Q: What does r²SCAN give for amorphous La27.7Ti7.3Y3.5O61.5 (remark: a learned potential made the glass)?
A: The static dielectric constant is 24.4.

Q: What does r²SCAN give for amorphous Ta<sub>0.8</sub>Y<sub>0.13</sub>Al<sub>0.07</sub>O<sub>2.3</sub> (remark: a learned potential made the glass)?
A: The static dielectric constant is 18.7.

Task: estimate the r²SCAN result for amorphous Hf51Al37Ta12 oxide (remark: a learned potential made the glass).
Answer: static dielectric constant 15.3

Q: What does r²SCAN give for amorphous Si25.3Al14.9O33.5N26.3 (remark: a learned potential made the glass)?
A: The static dielectric constant is 7.64.

Task: estimate the r²SCAN result for amorphous Si31.9B1.7O66.4 (remark: a learned potential made the glass).
Answer: static dielectric constant 3.73

Task: estimate the r²SCAN result for amorphous germanium-arsenic-tellurium-selenium (22 at.% Ge, 27 at.% As, 9 at.% Te and 42 at.% Se) (remark: a learned potential made the glass).
Answer: static dielectric constant 12.8

Task: estimate the r²SCAN result for amorphous Si:H (73 at.% Si and 27 at.% H, density 1.958 g/cm³) (remark: a learned potential made the glass).
Answer: static dielectric constant 11.9

Q: What does r²SCAN give for amorphous arsenic-tellurium-selenium-sulfur (22 at.% As, 50 at.% Te, 6 at.% Se and 22 at.% S) (remark: a learned potential made the glass)?
A: The static dielectric constant is 19.5.

Task: estimate the r²SCAN result for amorphous Si82Na12Ca6 oxide (remark: a learned potential made the glass).
Answer: static dielectric constant 4.75

Q: What does r²SCAN give for amorphous Sn21.9Zn13.8Ga2.7O61.6 (remark: a learned potential made the glass)?
A: The static dielectric constant is 14.3.

Task: estimate the r²SCAN result for amorphous Si85Al9Sr6 oxide (remark: a learned potential made the glass).
Answer: static dielectric constant 4.55

Task: estimate the r²SCAN result for amorphous Si26.9Al9.5O54.7N8.9 (remark: a learned potential made the glass).
Answer: static dielectric constant 4.70

Q: What does r²SCAN give for amorphous germanium-silicon-selenium (22 at.% Ge, 45 at.% Si and 33 at.% Se) (remark: a learned potential made the glass)?
A: The static dielectric constant is 13.1.

Task: estimate the r²SCAN result for amorphous Si:H (64 at.% Si and 36 at.% H, density 1.860 g/cm³) (remark: a learned potential made the glass).
Answer: static dielectric constant 9.68

Task: estimate the r²SCAN result for amorphous Zn32.7In3.9W3.9Sn3.1O56.4 (remark: a learned potential made the glass).
Answer: static dielectric constant 14.7

Task: estimate the r²SCAN result for amorphous Al71Si22Hf7 oxide (remark: a learned potential made the glass).
Answer: static dielectric constant 7.97

Task: estimate the r²SCAN result for amorphous antimony-selenium-sulfur (37 at.% Sb, 38 at.% Se and 25 at.% S) (remark: a learned potential made the glass).
Answer: static dielectric constant 24.0

Task: estimate the r²SCAN result for amorphous In28.1Sn9.9O62 (remark: a learned potential made the glass).
Answer: static dielectric constant 16.4

Q: What does r²SCAN give for amorphous Si29.8Al9.9O32N28.3 (remark: a learned potential made the glass)?
A: The static dielectric constant is 7.05.

Q: What does r²SCAN give for amorphous In25.7Al8.2Si5.1O61 (remark: a learned potential made the glass)?
A: The static dielectric constant is 12.4.

Task: estimate the r²SCAN result for amorphous Al40.1Sr5.5O32.1N22.3 (remark: a learned potential made the glass).
Answer: static dielectric constant 10.1

Q: What does r²SCAN give for amorphous Si55Mg32Al13 oxide (remark: a learned potential made the glass)?
A: The static dielectric constant is 6.29.

Task: estimate the r²SCAN result for amorphous Hf20.8Y12.9Al2.2O64.2 (remark: a learned potential made the glass).
Answer: static dielectric constant 18.8

Q: What does r²SCAN give for amorphous Al44Hf24Si21Y11 oxynitride with 44% N (remark: a learned potential made the glass)?
A: The static dielectric constant is 13.4.

Q: What does r²SCAN give for amorphous Hf20.1Y8.4Al7.1La6.3O29.1N29.1 (remark: a learned potential made the glass)?
A: The static dielectric constant is 20.7.

Q: What does r²SCAN give for amorphous Ba13.6Zr12.9Hf11.4O62.1 (remark: a learned potential made the glass)?
A: The static dielectric constant is 17.0.

Q: What does r²SCAN give for amorphous Ta80La20 oxide (remark: a learned potential made the glass)?
A: The static dielectric constant is 19.2.

Task: estimate the r²SCAN result for amorphous Si28.4Na10O61.7 (remark: a learned potential made the glass).
Answer: static dielectric constant 5.15

Task: estimate the r²SCAN result for amorphous germanium-selenium-sulfur (47 at.% Ge, 25 at.% Se and 28 at.% S) (remark: a learned potential made the glass).
Answer: static dielectric constant 16.4

Task: estimate the r²SCAN result for amorphous Zn19.6In16.6Zr6.4O57.4 (remark: a learned potential made the glass).
Answer: static dielectric constant 16.7

Task: estimate the r²SCAN result for amorphous BN:H (49 at.% B, 21 at.% N and 30 at.% H, density 2.272 g/cm³) (remark: a learned potential made the glass).
Answer: static dielectric constant 9.07

Task: estimate the r²SCAN result for amorphous Si18Ge5Te77 (remark: a learned potential made the glass).
Answer: static dielectric constant 16.4